When the Cl adatom on I-precovered, Al-terminated Al3Ta(110) (2.9 I/nm²) (simulation cell of 1.4 nm² in the surface plane) is calculated with rev-vdW-DF2, the shortest Cl-Al distance (adsorbate Cl, surface Al) is 2.39 Å.
We ran rev-vdW-DF2 on Al(CH3)2Cl* on Br-precovered Al-terminated γ-TiAl(110) (7.3 Br per nm²) (simulation cell of 1.37 nm² in the surface plane) (remark: the surface itself rearranges; the layer has a lower arrangement that the search missed; may include a further rebuilding of the surface) and found that its shortest Cl-Al distance (adsorbate Cl, surface Al) is 2.36 Å, its Al-C bond length of the adsorbed species is 1.95 Å and its Al-Cl bond length of the adsorbed species is 2.32 Å.